DFT results

[DFT-PBE] Ta2NbCo9 in P-3m1, (0001) surface, 12.6 Å film: surface energy σ = 2.7 J m-2